Simulation summary

phosphosilicate glass (PSG) with P:Si = 1:8 (Si32P4O74 model), reaction P-O + HBr → P-Br + H-O of one molecule with one P-O bond, at one 1.55 Å bond picked as typical, with the attacked P bonded to 4 O, and the leaving O to 1 P and 1 Si at an angle of 152° to the bond | r²SCAN+rVV10 (remark: the glass is a bond-switching model) | zero-point vibrational energy correction for the pre-reactive complex with respect to the separated molecule and glass: 0.04 eV | ZPE(products) − ZPE(free reactant molecule) − ZPE(empty glass): 0.15 eV
perovskite SrHfO3 with 1 Zn for Hf and 1 O vacancy in 8 formula units, lowest arrangement found, stress-free, space group P1 | r²SCAN+rVV10 (remark: not checked against measurements) | relative contribution of O orbitals to the VB edge: 0.74 | relative contribution of Zn orbitals to the VB edge: 0.22 | O contribution to the conduction band minimum: 0.33 | Hf contribution to the conduction band minimum: 0.31 | Sr contribution to the conduction band minimum: 0.22 | Zn contribution to the conduction band minimum: 0.14